Calculations on a two-dimensional structure of monoclinic Hf3S2Se2Te2 [C2] (layer count 1) with rev-vdW-DF2 yield an ionization energy of 5.4 eV.
Calculations on the Sn_{In} defect in monoclinic InLa3Mg2 [C2/m] (1 out of 4) with HSE06 yield a substitution energy of -0.6 eV.
With LDA, we obtain for the Ag_{Rh} defect in trigonal Al3Cu2RhHf3 [P31m] (1 out of 6) (remark: doubtful: it includes the strain energy of another functional's geometry) a substitution energy of 1.8 eV.
With HSE12, we obtain for a neutral Ga-on-Sc antisite in ScV2Ga4 [I4/mmm] (28-atom cell) a density of states within about 0.4 eV of the Fermi level of 0.332 states/eV per atom.
Calculations on the Na_{Ga} defect in chalcopyrite copper gallium sulfide (1 out of 8) with PBEsol (remark: doubtful: the moment doesn't fit the electron count, so bands are partly filled on this k-mesh) yield a net spin moment of the cell of 0.533 μB and a largest spin moment on one atom of 0.039 μB.
Calculations on the Zr_{In} defect in tetragonal indium bismuthide [P4/nmm] (1 out of 16) with r2SCAN (remark: doubtful: it includes the strain energy of another functional's geometry) yield a substitution energy of 0.7 eV.
With LDA, we obtain for the trigonal Al6Cu3Ir (11-20) surface [P3m1] (8.3 Å thick layer) a density of states within about 0.2 eV of the Fermi level of 0.264 states/eV per atom.
Calculations on the Ga_{Hg} defect (site 3 of 4) in monoclinic Hg2CdTe3 [Pm] (1 out of 8) with PET-MAD-S 1.6+D3(BJ) (machine-learned potential) yield a substitution energy of -0.4 eV.
Calculations on the Ba_{La} defect in double perovskite La2MgGeO6 (1 out of 6) with HSE06 yield a substitution energy of 5.0 eV.
Calculations on the Pd_{Ir} defect in monoclinic NiIrCa2O6 [C2/m] (1 out of 4) with r2SCAN yield a substitution energy of 2.3 eV.
With r2SCAN, we obtain for the tetragonal Y3Ge2 (101) surface [P4/mbm] (7.3 Å thick layer) a mean distance to the nearest neighbour of 2.773 Å, a distance between the film's outermost nuclei of 6.415 Å and a shortest distance between two atoms of 2.534 Å.
With HISS, we obtain for the V_{Cu}⁰ defect in tetragonal CuIr4Y2P3 [P-4m2] (40 atoms/cell) a density of states within about 0.4 eV of the Fermi level of 0.210 states/eV per atom.
Calculations on vanadium on the Pt site in Cr3Si-type PtTi3 (1 out of 8) with BEEF-vdW yield a density of states within about 0.4 eV of the Fermi level of 1.362 states/eV per atom.
Calculations on the orthorhombic NiMgSi (010) surface [Pnma] (7.9 Å thick layer) with PBEsol yield a work function of 4.4 eV.
Calculations on tetragonal Mo2RuVO10 [P4] with HSE06 yield a density of states within about 0.4 eV of the Fermi level of 0.056 states/eV per atom, a spin polarisation near the Fermi level of 1.46 % and a largest spin moment on one atom of 0.773 μB.
With PBEsol+DMFT, we obtain for orthorhombic chromium monocarbide [Cmcm] a largest lasting moment of a d shell in the paramagnet of 0.137 μB, a largest instantaneous moment of a d shell of 1.834 μB and a mass enhancement of the quasiparticles of 1.188.
With SOGGA11-X, we obtain for monoclinic HfBa2Se4 [P21/m] a computed band gap of 4.7 eV.
Calculations on monoclinic As4O2Se3S [Cm] with HSE06+D3 yield a computed band gap of 1.6 eV.
Calculations on the V_{Au}⁰ defect in monoclinic CdAuCsSe2 [C2/m] (30 atoms/cell) with r²SCAN+D4 yield a computed widest gap near the Fermi level of 2.263 eV and a computed gap between filled and empty levels of 0.000 eV.
With HSE06, we obtain for the tetragonal CuZr4Sc (110) surface [P4/mmm] (8.9 Å thick layer) a density of states within about 0.2 eV of the Fermi level of 1.037 states/eV per atom.
With vdW-DF2, we obtain for the He_{i}⁰ defect in trigonal AlMnTlF6 [P312] (27-atom simulation cell, with respect to the elemental phases) (remark: doubtful: it includes the strain energy of another functional's geometry) a defect formation energy of 0.1 eV.
With r2SCAN, we obtain for the (100) surface of MgAg8In2 [C2/m] (7.2 Å film) (remark: doubtful) a density of states within about 0.2 eV of the Fermi level of 0.303 states/eV per atom.
Calculations on orthorhombic Al2IrSc [Cmcm] with r2SCAN yield a volume of 17 Å³/atom.
With r2SCAN, we obtain for a (11-20) film of MgCN2 (about 8 Å thick, with Cd for the outermost Mg) an ionization energy of 5.2 eV.
With BEEF-vdW, we obtain for the tetragonal potassium manganese chloride (100) surface [P4/mbm] (6.9 Å thick layer) (remark: not the ground state) a net moment of 1.0 μB/atom.
Calculations on a neutral Co-on-Ti antisite (site 2 of 2) in Ti2Co2Ni2GaAl [P-4m2] (32-atom cell) with PBEsol yield a density of states within about 0.4 eV of the Fermi level of 0.866 states/eV per atom, a spin polarisation near the Fermi level of -13.01 %, a net spin moment of the cell of 4.02 μB and a largest spin moment on one atom of 1.214 μB.
With MS-PBEl, we obtain for the monoclinic TiZrSb2 (001) surface [P21] (11.0 Å thick layer) a work function of 3.8 eV.
Calculations on the V_{Ge}⁰ defect in rhombohedral zinc germanium nitride [R3m] (28 atoms/cell) with r2SCAN yield a mean outward shift of the defect site's first shell of neighbours of 0.304 Å and a largest shift of a host atom of 0.431 Å.
With PBEsol, we obtain for the Mo_{Cr} defect in tetragonal AlMn3Cr2 [P4/mmm] (1 out of 8) a density of states within about 0.4 eV of the Fermi level of 0.868 states/eV per atom.
With r2SCAN, we obtain for trigonal Bi2SnZr6 [P31m] a lattice constant a of 7.764 Å and a lattice constant c of 4.088 Å.
With optB88-vdW, we obtain for trigonal Pd12TiZr3 [P-3m1] (remark: doubtful: it includes the strain energy of another functional's geometry) an energy of formation of -0.8 eV/atom.
Calculations on the F_{i}⁰ defect in orthorhombic BiSeO3Cl [P212121] (24 atoms/cell) with LDA yield a computed widest gap near the Fermi level of 3.085 eV and a computed gap between filled and empty levels of 0.000 eV.